Calculated properties

According to ωB97X-D3(BJ), the B(CH<sub>3</sub>)<sub>3</sub> + CH<sub>3</sub>SH → B(CH<sub>3</sub>)<sub>2</sub>(SCH<sub>3</sub>) + CH<sub>4</sub> TS (protolysis, gas phase) (singlet PES) has a magnitude of the imaginary wavenumber of 1078 cm^-1, an additional inter-reactant B–H bond distance of 1.40 Å, a MBO(B–H) for the additional bond between reactants 1 and 2 of 0.20 and a sum of Hirshfeld atomic charges Σq over the fragment from reactant 1 of -0.10 e. At the B3LYP-D4/C-PCM level, the second transition state in the aqueous cleavage of the Al-O bond of Al(OH)F(H2O)-OAl(OH)2(H2O) (a cluster model of Al2O3) by HF with H3O⁺ (3 further explicit waters, etchant at 1 mol/L, its parts already together, a path on which the metal first binds the new group; at this point: Al-O breaks) shows a magnitude of the imaginary wavenumber of 43 cm^-1.